[LDA] monoclinic Th₅Pd₂ (C2/c): G-modulus = 24 GPa, elastic modulus = 65 GPa
[a search for surface states (r²SCAN+rVV10)] Cd3BeS4 (I-42m) (remark: may differ on a face or cut of like energy): computed extent of unoccupied surface states into the band gap = 0.00 eV, computed energy by which filled surface states extend into the bandgap = 0.01 eV, computed total extent of surface states into the band gap = 0.01 eV
[r2SCAN] orthorhombic Ba₂LaO₃ (Immm): K_0 = 88 GPa
[r²SCAN+rVV10] monoclinic La₄GeAsTe₂ (P2/m), (111) face: work function φ = 3.1 eV
[r2SCAN] orthorhombic TmCoC₂ (Amm2) (remark: 4f moments left out): net spin moment = 0.0 Bohr magnetons per atom
[r²SCAN+U] monoclinic Cu₁₆FeIn₇O₃₂ (C2): cell volume per atom = 10 Å³ per atom
[r2SCAN] TcFe8 (Fmmm): ρ_calc = 8.29 g cm⁻³, formation energy ΔE_cp relative to the most competing phases = 20 meV atom⁻¹, cohesive energy = 4.82 eV/atom, Fermi-level density of states = 0.75 per eV per atom
[r²SCAN+rVV10] monoclinic ZnWO₄: computed electronic band gap = 3.3 eV
[DD-RSH-CAM with spin-orbit coupling] monoclinic Na₂Hg₂Se₃ (C2/c): computed DD-RSH-CAM direct–fundamental gap difference E_g,dir − E_g = 0.00 eV
[the study of a defect (r²SCAN+rVV10, against HSE06's band edges)] MgCdSn2As4 (I-4), Ge on As's site: ΔH_f of the defect at E_F = E_VBM + E_g/2 in its most favorable growth limit = 1.22 eV, mid-gap defect formation energy minimised over sites and allowed chemical potentials = 1.22 eV
[r2SCAN] orthorhombic Mg₂Ru₅B₄ (Pbam): ρ_calc = 8.06 g cm⁻³, formation energy ΔE_cp relative to the most competing phases = -89 meV atom⁻¹, cohesive energy = 5.81 eV/atom, Fermi-level density of states = 0.41 per eV per atom
[r²SCAN+rVV10] cubic Mo₃Zn₂N (P4₁32), neutral zinc vacancy, Zn-rich: defect formation energy = 1.6 eV